1. fluorine incorporated in place of oxygen in a low-density amorphous InGaZnO4 network (mass density 4.75 g/cm³), at an O site originally bonded to Ga at 1.86 Å, Ga at 1.89 Å, In at 2.23 Å: HSE06 (remark: a learned potential made the glass; not checked against measurements; one site in one model) reaction energy ΔE for V_O (charge 0) + ½F2 → filled site (charge +1) with EF at the conduction band minimum (negative if favourable) -4.47 eV, reaction energy ΔE for V_O (charge +2) + ½F2 → filled site (charge +1) with EF at the conduction band minimum (negative if favourable) -4.96 eV